DFT results

According to GGA-PBEsol, a Na interstitial (Na_i) in beta-Si3N4 (P63/m) (charge state +1) has a sodium–nitrogen distance for the 6 closest nitrogen neighbors of 2.49 Å.